First-principles data

N on O's site next to Sc on Hf's site in monoclinic HfO2 (space group P21/c) (charge -1, spin 1/2, on the O site with 4 Hf at a mean 2.20 Å, about C1 symmetry, nucleus: Hf with 6 O at 2.08 to 2.24 Å and 1 N at 2.19 Å, 2.19 Å from the atom with the most spin) was studied in PBEsol on HSE06 geometries (remark: this charge is never the stable one; the isotropic part lacks core polarization), where its isotropic hyperfine coupling constant of ¹⁷⁷Hf equals -16.2 MHz and its dipolar ¹⁷⁷Hf hyperfine coupling constant T (A∥ = a_iso + 2T) equals -0.64 MHz.